Computed values

LDA on r2SCAN+rVV10 geometries gives a Pca2_1 ZrO$_2$ (001) slab in vacuum (6 cation layers) (c as polar axis, F⁻ bound to the positive polar surface and F on O sites of the negative one, areal density 1 per 27 Å² each) (remark: not checked against measurements; rough, as the bare film leaves this phase) an energy of reaction of HF with the clean slab to give surface charges and H$_2$O, per charge pair (negative if downhill) of -1.982 eV. r2SCAN on r2SCAN+rVV10 geometries gives a free-standing (011) film of 8 cation layers cut from polar orthorhombic (Pca21) Hf0.5Zr0.5O2 (polar axis c, Hf and Zr in alternate planes, with 3 HCl taken up on each face per 37 Å² cell) (remark: not checked against measurements; includes the effect of the field from its faces' net charge; the bare film is only metastable; it may have no barrier to the lower form; only metastable) an average adsorption energy E$_{ads}$ per HCl molecule, referenced to the clean slab (negative if favourable) of -1.432 eV. r2SCAN on r2SCAN+rVV10 geometries predicts that a free-standing (010) film of 6 cation layers cut from polar orthorhombic (Pca21) HfO2 (polar axis c, with 1 × (O replaced by NH) on each face per 26 Å² cell) (remark: not checked against measurements; the bare film is only metastable) has an energy per O-to-NH exchange on the clean film by reaction with NH$_3$ and loss of H$_2$O (products minus reactants) of 1.107 eV.